Computed values

RPBE//r2SCAN+rVV10 gives the reaction AlBr2* + F* → Al vacancy + AlFBr2(g) at a top Al atom (originally bonded to 5 F) on α-AlF3 (11-20) (in-plane supercell area: 1.39 nm2) (remark: not checked against measurements; a state may be metastable) an energy cost of releasing the etch product from the surface into the gas phase of 1.15 eV.